Calculated properties

## BaLi$_4$Sb$_2$ (R$\bar{3}$m), +4.5% shear strain between [0001] and [11-20]
GW (G0W0 from r²SCAN) results
onset of strong absorption (10 per μm): 2.280 eV
reflectance at 589 nm: 31.87 %
refractive index at 589 nm: 3.591
extinction coefficient at 589 nm: 0.082
refractive index at 193 nm: 1.099
extinction coefficient at 193 nm: 2.128

## H$_4$GeNI$_3$ (R3)
r²SCAN+rVV10 results
remark: doubtful: it relaxed to a cell whose proportions differ from the given one's by over 8%
onset of strong absorption (10 per μm): 1.820 eV
reflectance at 589 nm: 34.01 %
refractive index at 589 nm: 3.490
extinction coefficient at 589 nm: 0.998
refractive index at 193 nm: 2.174
extinction coefficient at 193 nm: 0.912